First-principles data

Within r2SCAN, $\mathrm{Ag_{i}}$ migration in AlN (path: the lowest for long-range travel within one plane, charge +1) (remark: not checked against measurements) is found to have a migration barrier at a hydrostatic volume change of -1.5% of 1.014 eV, a migration barrier at a hydrostatic volume change of +1.5% of 0.919 eV, a migration barrier at -2% biaxial strain in the (001) plane of 1.106 eV, a migration barrier at +2% biaxial strain in the (001) plane of 0.840 eV, a migration barrier at -1% strain under uniaxial stress along [100] in the most favourable orientation of 0.995 eV and a migration barrier at +1% strain under uniaxial stress along [100] in the most favourable orientation of 0.944 eV.
Within HSE06 ΔSCF on r2SCAN+rVV10 geometries, a surface O atom (bonded to H and Si, and to Al of the adsorbate; level with the adsorbate-free surface's top heavy atom) beside intact adsorbed AlMe on α-cristobalite SiO$_{2}$(101) with 4.9 Q³ silanols/nm² (coverage 0.61 per nm²) (remark: its lab check passed, but had no case like this) is found to have a core-level O 1s binding energy (from the vacuum level of the adsorbate-free surface, calibrated to one measured line) of 539.01 eV and a core-level O 1s binding-energy shift (relative to the substrate's own line) of 1.06 eV.
Within scalar-relativistic CCSD(T), a free pair of neutral copper and bismuth atoms (lowest electronic state found, relative to the separate atoms) (remark: not checked against measurements; lacks spin-orbit coupling, which matters here) is found to have an interaction energy (1.1 Å apart) of 126.5 eV, an interaction energy (1.2 Å apart) of 79.30 eV, an interaction energy (1.3 Å apart) of 50.17 eV, an interaction energy (1.4 Å apart) of 31.53 eV, an interaction energy (1.5 Å apart) of 19.53 eV and an interaction energy (1.6 Å apart) of 11.78 eV.
The band of the scissor of NH2 bonded to Si (4 modes per cell) at the reacting site before the step N-H* + HfCl4 → N-HfCl3* + HCl on fully passivated Si(100)-2×1 with one NH$_{2}$ on each dimer atom along one side of the row and one H on each along the other (1.2 nm² cell) was studied in PBEsol (remark: not checked against measurements), where its infrared intensity (per cell, field normal to the surface) equals 43 km/mol.
the gas-phase ion-pair formation e⁻ + Co(allyl)(CO) → Co(allyl)⁻ + CO⁺ + e⁻ was studied in ωB97M-V//ωB97X-D3(BJ) (remark: not checked against measurements; the double hybrid and the other functionals disagree; a ground state's spin is unsure), where its thermochemical threshold energy at 0 K equals 15.25 eV.
Within transition-state theory on r2SCAN+rVV10, the reaction AlMe2(OiPr) → AlMe2* + OiPr* (AlMe2(OiPr) = isopropoxodimethylaluminium) on bare Mo(110) (1.12 nm² cell, gas at 10 Pa) (remark: this method missed its lab check on sticking probabilities; a lower path may exist; other bonds change too; with estimated vibrations) is found to have a log10 of the prefactor of the reaction from the adsorbed state in s⁻¹ (250 °C) of 12.7 and a log10 of the rate constant of the reaction from the adsorbed state in s⁻¹ (250 °C) of 7.3.
Within LAK on r2SCAN geometries, SiGe:Sn (F-43m, N_Sn = 7.3×10²⁰ cm⁻³, 3.12% of Si sites) (ordered alloy, periodic array of neutral dopants, at the undoped r2SCAN lattice, no spin-orbit coupling) (remark: not checked against measurements) is found to have a band velocity relative to the undoped band's (corrected for the array's band folding, conduction band, at the level that one electron per dopant would reach) of 1, a spectral weight kept by the unfolded band (conduction band, at the level that one electron per dopant would reach) of 97 %, a share of the band on Sn (conduction band, at the level that one electron per dopant would reach) of 1.7 % and a share of the band on the replaced atom before doping (conduction band, at the level that one electron per dopant would reach) of 1.5 %.
NO* → N* + O* on Ir(211) was studied in harmonic transition-state theory on rev-vdW-DF2 (remark: this method missed its lab check on barriers; a much lower path may exist; no saddle was found on the path), where its log10 of the forward rate constant in s⁻¹ (200 °C) equals 0.9, its log10 of the forward rate constant in s⁻¹ (300 °C) equals 2.9, its log10 of the forward rate constant in s⁻¹ (400 °C) equals 4.3 and its log10 of the backward rate constant in s⁻¹ (300 °C, per site at unit coverages) equals -7.9.
Within rev-vdW-DF2, Ti(NH$_{3}$)Br$_{3}$(ads) → Ti(NH$_{2}$)Br$_{3}$(ads) + H(ads) on TiN(100) with mixed N/Ti termination (remark: this method missed its lab check) is found to have an activation barrier from the adsorbed reactant of 0.47 eV.
The reaction Al-O + H2 → Al-H + H-O of one molecule with one Al-O bond in amorphous Al2O3 (at one 1.78 Å bond picked as typical, with the attacked Al bonded to 5 O, and the leaving O to 3 Al at angles of 129° and 136° to the bond) was studied in r2SCAN+rVV10 (remark: a learned potential made the glass), where its zero-point correction to the energy of the molecule beside the bond before it reacts (relative to the free gas and the empty glass) equals 0.14 eV.
The reaction [C5H7O2]* + Ru(cymene)(chd) → [C5H7O2]Ru(cymene)* + chd (Ru(cymene)(chd) = (1,3-cyclohexadiene)(p-cymene)ruthenium) at a full inhibitor layer of acetylacetone (enol) (bound by Hacac → C5H7O2* + ½ H2; 2.5 per nm²), less one molecule per cell, on clean Ru(0001) (1.57 nm² cell, gas at 10 Pa) was studied in transition-state theory on r2SCAN+rVV10 (remark: not checked against measurements; a spectator ligand has slipped on or left its metal; from a constrained structure, not a true saddle; other bonds change too; the true top may be higher; with estimated vibrations), where its log10 of the net rate per site in s⁻¹, ignoring competing reactions (150 °C) equals -2.9, its log10 of the net rate per site in s⁻¹, ignoring competing reactions (250 °C) equals -2.7 and its log10 of the net rate per site in s⁻¹, ignoring competing reactions (350 °C) equals -2.6.
Within DD-PBE0, interstitial H in amorphous Ga-Zn oxide (Ga:Zn = 1:5) (remark: a learned potential made the glass; not checked against measurements) is found to have a standard deviation over sites of the transition level (+1/-1, counting only the hydride at -1) of 0.22 eV.
Within r2SCAN+rVV10, WS$_{2}$ (6 layers, stacked AbA BcB CaC AbA BcB CaC) (sites lettered from the bottom, anions in capitals) (remark: not checked against measurements) is found to have a valence band maximum relative to the vacuum above (at Γ) of -5.408 eV, a share of the valence band maximum on layer 1 from the bottom of 0.00 %, a share of the valence band maximum on layer 2 from the bottom of 2 %, a share of the valence band maximum on layer 3 from the bottom of 11 %, a share of the valence band maximum on layer 4 from the bottom of 31 % and a share of the valence band maximum on layer 5 from the bottom of 41 %.
An O atom (neighbours Ga at 1.86 Å (which has 4 O), Zn at 1.93 Å (4 O), In at 2.28 Å (5 O), In at 2.63 Å (4 O); 2.73 Å from the defect) at an O vacancy (charge 0; the missing O was bonded to 2 In and 2 Zn; nearest metals In at 1.8 Å, In at 2.2 Å, Zn at 2.4 Å, Zn at 3.0 Å and Zn at 3.4 Å) in amorphous In-Ga-Zn oxide (In:Ga:Zn = 1:1:4) was studied in LAK on r2SCAN geometries (remark: such values missed their lab check; a learned potential made the glass; it may ionize in a larger cell), where its quadrupole coupling C_Q of ¹⁷O equals 3.53 MHz and its field-gradient asymmetry η equals 0.84.
Within RPBE, MgIn (P4/mmm, No. 123) (remark: not checked against measurements) is found to have a squared Drude plasma energy (along a) of 91.6 eV² and a squared Drude plasma energy (along c) of 77.3 eV².
Within r2SCAN+rVV10, pseudomorphic Nb on Ir(100) (3 monolayers) is found to have a work function of 4.70 eV, a shortest distance from the first layer to substrate Ir of 2.83 Å, a Bader charge per atom of the first layer of 0.57 e, a magnitude of the top layer's Hirshfeld spin moment per atom of 0.00 μB and a top layer's d-band centre relative to the Fermi level of 0.84 eV.
Within r2SCAN+rVV10, a vacuum-separated HfO$_{2}$ (110) slab containing 2 cation planes and constructed from the tetragonal structure (space group P42/nmc) (indexed on a 3.6 × 3.6 × 5.2 Å cell, with 2 × (O replaced by 2 F) on each face per 26 Å² cell) (remark: not checked against measurements; the film left that phase as it relaxed, and what it became depends on the search) is found to have a spacing between cation layers 1 and 2 (counted from the surface, mean of both faces) of 2.809 Å.
Within PBEsol (partly with r2SCAN force constants) + T-matrix and Boltzmann transport, the $\mathrm{Bi_{As}}$ defect in GaAs (neutral, 1e20 defects/cm³) (remark: the same calculation in r2SCAN missed its lab check) is found to have a lattice thermal conductivity at 300 K (with only the defect's mass change) of 22.3 W/(m K) and a lattice thermal conductivity at 300 K (with only the defect's force-constant change) of 30.4 W/(m K).
Within r2SCAN, an In atom (bonded to 6 O; to 5 O without the defect; 2.65 Å from the defect) at interstitial H (charge +1; as a hydroxyl; nearest metals In at 2.6 Å, In at 2.7 Å, Ga at 3.0 Å, Ga at 3.0 Å and Zn at 3.4 Å) in non-crystalline InGaZnO$_{4}$ (remark: such values missed their lab check, which had only other elements; a learned potential made the glass) is found to have a quadrupole coupling C_Q of ¹¹⁵In of 339 MHz and a field-gradient asymmetry η of 0.86.
SiH$_{3}$CH$_{3}$* ⟶ SiH$_{2}$CH$_{3}$* + H* at the Si-terminated (011) facet of PtSi (lattice constants b < a < c) was studied in rev-vdW-DF2 (remark: not checked against measurements), where its reaction energy (each species adsorbed separately) equals -1.36 eV.
Within harmonic transition-state theory on r2SCAN+rVV10//rev-vdW-DF2, the reaction Al(CH3)3I* + Cu* → Al(CH3)2I* + Cu(CH3)* on Al-terminated θ-CuAl2(001) (remark: the same calculation in rev-vdW-DF2 missed its lab check on barriers; only an estimate, as no saddle converged) is found to have a log10 of the backward rate constant in s⁻¹ (300 °C, per site at unit coverages) of 0.6.
Within r2SCAN-D4//ωB97X-D3(BJ), the gas-phase dissociation AlH(NEt2) → Al(NEt2) + H (remark: not checked against measurements) is found to have a bond dissociation energy at 0 K of 2.00 eV.
Within B2GP-PLYP-D3(BJ)//ωB97X-D3(BJ), dissociative electron attachment to gas-phase MoF yielding F⁻ and Mo (remark: not checked against measurements) is found to have a thermochemical threshold energy at 0 K of 1.48 eV.
The reaction Si-C + HCl → Si-Cl + H-C of one molecule with one Si-C bond in OSG (SiCOH) with a Si-CH$_{2}$-Si to Si-O-Si ratio of 1:3 (Si$_{32}$C$_{16}$O$_{48}$H$_{32}$ cell) (at one 1.87 Å bond picked for a low transition state, with the attacked Si bonded to 2 O and 2 C, and the leaving C to 2 H and 2 Si at angles of 108°, 108° and 120° to the bond, with the molecule beside it, before it reacts) was studied in r2SCAN+rVV10 (remark: the glass is a bond-switching model), where its distance from the attacked Si to the leaving C equals 1.87 Å, its distance from the attacked Si to the molecule's Cl equals 4.11 Å, its distance from the molecule's Cl to the transferred H equals 1.34 Å and its distance from the leaving C to the transferred H equals 4.47 Å.